Calculated properties

Task: estimate the r2SCAN result for Se substituting for Cl in Rb2AuCl [R-3m] (1 in 7).
Answer: cell spin magnetic moment 1 μB

Q: What does HSE06 give for As1 Ni11 Si4 [Amm2] (near configuration)?
A: The density of states within about 0.4 eV of the Fermi energy is 0.441 states/eV per atom.

Q: What does r2SCAN give for the (001) surface of Au2Pd3Sn2 [C2/m] (19.6 Å film)?
A: The density of states within about 0.2 eV of the Fermi energy is 0.377 states/eV per atom.

Q: What does r2SCAN give for Ag2 Pd1 Sc3 [P4/mmm]?
A: The ΔE_f is -0.50 eV/atom.

Task: estimate the PBEsol result for manganese at the chromium position (site 2 of 2) in C3 Cr1 Ta1 Ti1 [Cm] (sublattice concentration 1/4).
Answer: lattice parameter a 15.36 Å, b 3.053 Å, c 5.289 Å and relative change in volume per atom -0.414 %

Q: What does LDA give for the Cu1 Ge1 (11-20) surface [P63/mmc] (slab thickness = 11.3 Å)?
A: The work function φ is 4.73 eV.

Q: What does r2SCAN+D3(BJ) give for neutral interstitial oxygen in S3 Se1 Sn1 Ti1 [P3m1] (36-atom simulation cell, with respect to the elemental phases)?
A: The formation energy E_f is -0.99 eV.

Q: What does r2SCAN+rVV10 give for the Ir1 Ni1 Sn4 (101) surface [P4/mmm] (slab thickness = 3.6 Å)?
A: The E_surf is 0.99 J m⁻².

Task: estimate the HLE16 result for a neutral missing lithium atom in Cr1 F6 Li2 [P42/mnm] (calculated in a cell of 36 atoms).
Answer: cell spin magnetic moment 7 μB and maximum local spin moment 2.427 μB

Task: estimate the B3LYP result for Ag2SiSeTe2 [Cmc21].
Answer: theoretical VBM–CBM gap 1.48 eV

Q: What does r2SCAN+SOC give for the N1 Si1 Zr3 (100) surface [Cmcm] (slab thickness = 3.4 Å)?
A: The density of states within about 0.2 eV of the Fermi energy is 0.830 states/eV per atom.

Q: What does rev-vdW-DF2 give for the Al4 Ga1 P2 Sb3 (010) surface [Cm] (slab thickness = 4.2 Å)?
A: The CBM depth below vacuum is 3.83 eV.

Task: estimate the PBEsol result for selenium at the sulfur position in Ag1 Pd2 S3 [P-3m1] (sublattice concentration 1/18).
Answer: theoretical electronic gap between occupied and empty levels 0.000 eV

Task: estimate the PBEsol result for a neutral Ar interstitial in RbMgBiCl6 [P312] (27-atom cell, from the pure elements).
Answer: formation energy E_f 0.44 eV

Q: What does r2SCAN give for the LiC2HO2 (110) surface [P-1] (slab thickness = 8.9 Å)?
A: The CBM depth below vacuum is 3.52 eV.

Task: estimate the AM05 result for Ni2 Sr1 Zn3 [P6/mmm].
Answer: theoretical VBM–CBM gap 0.00 eV